Simulation summary

At the r2SCAN+rVV10 level, a shorted Al0.75Y0.25N thin-film capacitor (wurtzite structure, (0001) orientation) with ZrB2(0001) electrodes terminated by boron (8 cation planes thick, ordered alloy with zigzag chains of the rarer cation, AlB2-type ZrB2 strained to fit the film, abrupt single-domain model, at the interface that the polarization points away from) (remark: not checked against measurements; the electrode is strained by up to 5.6%) shows a number of contacts from film N to electrode B, normalized by interface area of 10.7 per nm², a smallest interatomic separation between film-side N and electrode-side B of 1.56 angstrom, a mean contact distance d(N_film–B_electrode) of 1.57 angstrom, a number of contacts from film Y to electrode B, normalized by interface area of 16.1 per nm², a smallest interatomic separation between film-side Y and electrode-side B of 2.70 angstrom and a mean contact distance d(Y_film–B_electrode) of 2.85 angstrom.